formula, symmetry, theory, result
CaSn2S4, Ama2, r2SCAN+rVV10, ⟨V_Bader⟩(Ca) 14.0 Å³; ⟨V_Bader⟩(Sn) 20.0 Å³; ⟨V_Bader⟩(S) 29.1 Å³
Fr4PoS, P4/mmm, r2SCAN+rVV10, ⟨V_Bader⟩(Fr) 46.9 Å³; ⟨V_Bader⟩(Po) 67.3 Å³; ⟨V_Bader⟩(S) 45.6 Å³
SrInMoF6, P-31c, r2SCAN+U, ⟨V_Bader⟩(Sr) 18.4 Å³; ⟨V_Bader⟩(In) 29.9 Å³; ⟨V_Bader⟩(Mo) 13.4 Å³; ⟨V_Bader⟩(F) 17.3 Å³
AgMo6Se6, C2/m, r2SCAN+rVV10, ⟨V_Bader⟩(Ag) 19.7 Å³; ⟨V_Bader⟩(Mo) 14.5 Å³; ⟨V_Bader⟩(Se) 28.8 Å³
KSb4O6I, P6/mmm, r²SCAN, ⟨V_Bader⟩(K) 24.6 Å³; ⟨V_Bader⟩(Sb) 22.3 Å³; ⟨V_Bader⟩(O) 18.8 Å³; ⟨V_Bader⟩(I) 49.8 Å³
Pd12InSn3, P4/mmm, r²SCAN, ⟨V_Bader⟩(Pd) 16.3 Å³; ⟨V_Bader⟩(In) 14.7 Å³; ⟨V_Bader⟩(Sn) 15.5 Å³
Sr2Ir4Sn3Sb, P-4m2, r²SCAN, ⟨V_Bader⟩(Sr) 18.4 Å³; ⟨V_Bader⟩(Ir) 26.0 Å³; ⟨V_Bader⟩(Sn) 19.9 Å³; ⟨V_Bader⟩(Sb) 21.6 Å³
BaAg2BiAs, P4/nmm, r2SCAN+rVV10, ⟨V_Bader⟩(Ba) 27.3 Å³; ⟨V_Bader⟩(Ag) 22.0 Å³; ⟨V_Bader⟩(Bi) 31.6 Å³; ⟨V_Bader⟩(As) 26.0 Å³
Zr2V3Mo, R-3m, r²SCAN, ⟨V_Bader⟩(Zr) 16.0 Å³; ⟨V_Bader⟩(V) 15.6 Å³; ⟨V_Bader⟩(Mo) 23.1 Å³
MgTiCu4, P4/mmm, r²SCAN, ⟨V_Bader⟩(Mg) 5.7 Å³; ⟨V_Bader⟩(Ti) 10.3 Å³; ⟨V_Bader⟩(Cu) 16.3 Å³
Mg3Ga2, R-3c, r²SCAN, ⟨V_Bader⟩(Mg) 8.0 Å³; ⟨V_Bader⟩(Ga) 38.4 Å³
ordered Hf0.5Zr0.5Si, Amm2, r²SCAN, ⟨V_Bader⟩(Hf) 15.0 Å³; ⟨V_Bader⟩(Zr) 14.7 Å³; ⟨V_Bader⟩(Si) 19.6 Å³